At the r²SCAN level, oxygen vacancy (V_O) close to the interface between amorphous Al2O3 and amorphous In3GaZn2O8 (z = 3.9 Å into a-In3GaZn2O8 (z = 0 at interface 1), bonding neighbors: 1 Ga, 2 In, 1 Zn) (remark: one site in one model; one charge is only metastable; the defect moves or rebonds away from this site; not converged with the cell's size; a charge may be bound only by the small cell; a lower structure may be missing; the same calculation in HSE06 missed its lab check) shows a transition level above valence band of amorphous In3GaZn2O8 (+2/+1) of 2.79 eV.
According to TASK, oxygen-vacancy–nitrogen complex near the interface of an amorphous HfO2 film on amorphous In3GaZn2O8 (within non-crystalline In3GaZn2O8, 6.4 Å from interface no. 1) (remark: one site in one model; a metastable level in HSE06; the glass itself may hold the carrier; the same calculation in HSE06 missed its lab check) has a transition level above valence band of amorphous In3GaZn2O8 (0/-1) of 0.81 eV.